compound	case	theory	remark	result
regular Ge-Ge bond decorated with 2 H near the Ge(001)/nitrided GeO2 interface	1.1 Å deep in Ge, measured from interface 2	HISS	one site in one model; its rebonding leaves an atom further out short of a bond; not checked against measurements	binding energy of 2 H relative to free atoms (positive = bound), in charge state +1 before and after 5.08 eV
O vacancy plus 2 H near the a-HfO2/a-SiO2 heterointerface, model 2	0.3 Å into the a-HfO2 from interface 1	HSE06 hybrid DFT	one site in one model; a lower structure may be missing; the passivant doesn't stay bonded at the defect; includes a wider rearrangement of the stack; an unsure charge correction; not checked against measurements	total binding energy with respect to 2 isolated H atoms (positive = stable), Fermi level at the a-HfO2 valence band edge 10.24 eV